r²SCAN gives a (112̄) slab of Ni₄TiHf₃Ge₄ in Pm, #6 (spin-restricted) a surface energy σ of 2.06 J m-2.
r²SCAN+rVV10 predicts that BiIrMg in F4̄3m, #216 has a B0 of 94 GPa.
r²SCAN+rVV10 predicts that cubic InAs in F4̄3m, #216 has an E_f of -0.36 eV/atom. Experimentally, it has a formation enthalpy of -58.6 kJ/mol (298 K).
r²SCAN predicts that WBa₂O₅ in Pca2₁, #29 (remark: without LO-TO splitting) has a highest-frequency Γ mode without LO–TO splitting of 926 cm-1.